At the DFT (r2SCAN) level, monoclinic PdSO4 (palladium sulfate) (C2/c) (600 K) shows a 50% thermal conductivity accumulation frequency at 100 nm grain size of 58 cm^-1 and a 90% thermal conductivity accumulation frequency at 100 nm grain size of 188 cm^-1.